| compound | symmetry | case | method | result | experiment |
|---|---|---|---|---|---|
| Gd$_2$GeI$_2$ | P$\bar{3}$m1 | temperature: 300 K | r2SCAN+rVV10 | 3rd-order/2nd-order force ratio in percent for thermal displacements with classical statistics 20; percentage share of four-phonon interactions in the scattering of heat-conducting phonons 9; coherences' conductivity κ$_C$ as a percentage of total lattice thermal conductivity 1 | - |
| Tl$_2$Fe(SO$_4$)$_2$·6H$_2$O Tutton salt | - | - | r2SCAN+U and HSE06 | clamped-ion dielectric permittivity ε(∞) 2.54; lattice contribution to the permittivity ε$_{latt}$ 5.97; optical index n 1.59; Δn 0.022; sub-bandgap reflectance 0.052; optical polarizability 27.7 Å³ per formula unit | refractive index = 1.6093 (at 589 nm, middle principal value), size of the birefringence = 0.0233 (monoclinic Tutton's salt, single crystal, at 589 nm) |
| V$_2$Co$_2$GaSb | I$\bar{4}$2d | temperature: 600 K | r2SCAN | lattice thermal conductivity κ$_L$ in the a direction 7.9 W/mK; lattice thermal conductivity κ$_l$ in the b direction 7.9 W/mK; κ$_L$ along c 6.7 W/mK | - |
| D022 NbPd$_3$ | I4/mmm | - | r2SCAN | resistivity temperature coefficient α at 300 K 0.36 % per K; electrical resistivity at 77 K 2.0 μΩ cm; ρ$_{wire}$ (8 nm, 300 K, best of three axes) 23 μΩ cm; 300 K current-weighted mean free path of conduction electrons 12 nm; τ$_{Drude}$ (300 K) 18 fs; electronic thermal conductivity κ$_e$ at 300 K estimated using the Wiedemann-Franz law 56 W/mK | - |